Sr4Al3Ga3 (space group Amm2) by PBEsol -> formation energy -0.33 eV per atom
BaGaSbF(100) slab (space group P4/nmm), 9.6 Å slab by HSE06 (remark: doubtful: it includes the strain energy of another functional's geometry) -> surface energy 0.30 J/m²
Ir4PtAl5(110) slab (space group P4/mmm), 6.2 Å slab by PBEsol -> surface energy 2.26 J/m²
Rb2Pt3S4 (space group Fmmm) by HSE06 -> calculated band gap 2.42 eV
CrRu3(001) slab (space group Pmmn), 9.2 Å slab by HSE06 -> calculated band gap 0.00 eV
Li2Cu6ZrTiTe8 (space group F-43m) by PET-MAD-S 1.6 (machine-learned potential) -> volume 25.7 Å³ per atom
Ag9In2Ga (space group P4/mmm), neutral missing indium atom, 24-atom supercell by LDA -> density of states within about 0.4 eV of the Fermi level 0.311 states/eV per atom
Ca2ZrSnN4 (space group P2/m) by HSE06 -> calculated widest gap near the Fermi level 2.145 eV, calculated gap between filled and empty levels 2.145 eV
PtAu2Zn (space group P4mm) by r2SCAN -> density of states within about 0.4 eV of the Fermi level 0.291 states/eV per atom
MnIr2Al4 (space group R-3m), (0001) surface, 20.1 Å film by r2SCAN -> mean distance to the nearest neighbour 2.510 Å, distance between the film's outermost nuclei 18.49 Å, shortest distance between two atoms 2.470 Å
Ge2Si3C2 (space group Cm), neutral carbon on the germanium site (site 1 of 4), 42-atom cell, chemical potentials of the pure elements by PET-OMat-S (machine-learned potential) -> formation energy -1.13 eV
Zr2Pt2AlBi (space group I-42d) by PBEsol (remark: doubtful) -> hole mass (harmonic mean over directions) 1.300 m_e
Cu2MnGeSe4 (space group Pmn21), neutral Ge vacancy, 32-atom cell by PBEsol -> density of states within about 0.4 eV of the Fermi level 0.383 states/eV per atom, spin polarisation near the Fermi level 61.15 %, net spin moment of the cell 16 μB, largest spin moment on one atom 3.823 μB
ZnCd4Se2S3 (space group C2) by mBJ -> calculated band gap 2.38 eV
CoCuPt2NiAl5 (space group Amm2) by r2SCAN -> volume 13.1 Å³ per atom
CaPd3Si2 (space group Imm2), hafnium on the calcium site (site 2 of 2), substituted fraction x = 1/6 by HSE12s -> density of states within about 0.4 eV of the Fermi level 0.325 states/eV per atom
Sc4RuInGa2 (space group R-3m), hafnium on the scandium site (14-fold site), substituted fraction x = 1/16 by OFR2 -> density of states within about 0.4 eV of the Fermi level 0.467 states/eV per atom
Fe11Si5 (space group Pm-3m), Sb substituting for Si (site 2 of 3), 1 in 10 by LDA -> density of states within about 0.4 eV of the Fermi level 0.825 states/eV per atom, net spin moment of the cell 27.86 μB, largest spin moment on one atom 2.745 μB
Ga4AlSb5 (space group I-4), neutral aluminum on the antimony site (next to 4 Ga), 30-atom supercell by PBEsol+D3(BJ) -> calculated widest gap near the Fermi level 0.277 eV, calculated gap between filled and empty levels 0.000 eV [lab value: Al0.2Ga0.8Sb (alloy, F-43m): band gap = 0.94 eV (300 K, cast ingot, p-type 8.6e17 to 2.8e18 cm-3, optical)]
K2TlGaF6 (space group R-3), S substituting for F, 1 in 18 by PBEsol -> net spin moment of the cell 1 μB, largest spin moment on one atom 0.424 μB
RbNa2AcI6 (space group R3) by HSE06 -> calculated widest gap near the Fermi level 4.874 eV, calculated gap between filled and empty levels 4.874 eV
Cd4SnGeO8 (space group F-43m), neutral tin on the germanium site, 56-atom supercell by PBEsol -> calculated widest gap near the Fermi level 0.350 eV, calculated gap between filled and empty levels 0.350 eV
Cu2RhAl3 (space group P4/mmm) by r2SCAN -> density of states within about 0.4 eV of the Fermi level 0.312 states/eV per atom
Si2Te3 (silicon telluride) (space group P-31m) by rVV10 (remark: without LO-TO splitting) -> highest zone-center phonon frequency 458 cm⁻¹